Simulation summary

## orthorhombic ordered Hg0.5Zn0.5Se in Pmn2_1
GW (G0W0 from r2SCAN) results
theoretical smallest direct gap: 0.667 eV

## PdTl2F6 in Fm-3m, -2.25% uniaxial strain along [110], other dimensions held
DFT-HSE06 results
theoretical smallest direct gap: 2.937 eV

## trigonal SrInGeH in P3m1
WC results
theoretical smallest direct gap: 0.514 eV

## orthorhombic P2S3 in Pnma
HSE06+D3(BJ) results
theoretical smallest direct gap: 1.585 eV